Calculated properties

Ag1 Br1 Cl3 Cu1 [P1, No. 1]; SevenNet-0 (machine-learned potential) (remark: doubtful: it includes the strain energy of another functional's geometry); formation energy referenced to the Pm phases of Ag2BrCl3 and Cu2BrCl3: -6.525 meV per atom